r²SCAN shifted to the HSE06 gap predicts that SrAg6F8 (strontium silver fluoride) (R-3) has a computed offset of the absorption onset above the band gap of 0.40 eV, a threshold energy for direct absorption of 10 per micrometer of 4.30 eV, an absorption coefficient at 589 nm from direct transitions of 0.00 per μm and a limiting efficiency of a 0.5-micrometre-thick solar cell based on the direct absorption spectrum of 6.8 %.
r²SCAN shifted to the HSE06 gap gives Gd3(BO3)S3 (P-1) a computed offset of the absorption onset above the band gap of 0.49 eV, a threshold energy for direct absorption of 10 per micrometer of 3.68 eV, an absorption coefficient at 589 nm from direct transitions of 0.00 per μm and a limiting efficiency of a 0.5-micrometre-thick solar cell based on the direct absorption spectrum of 6.5 %.